DFT results

PdAuAl4 [R-3m], at 5 GPa | DFT-PBE | ΔV/V0 -4.146 %
vacancy-ordered double perovskite potassium hexachlorotitanate, +1.6% uniaxial deformation along [110] | DFT-PBEsol | computed direct gap Eg,dir 2.048 eV
Ba2Ga2HgO6 [R-3m] | DFT-PBE (remark: doubtful: it includes the strain energy of another functional's geometry) | formation energy from the elements -1.6 eV/atom
rutile (titania), (110) biaxial strain, ε∥ = +3%, ε⊥ = 0 | WC | computed band gap 1.8 eV; vs lab value: unstrained TiO2 (rutile, P42/mnm): band gap = 3.01 eV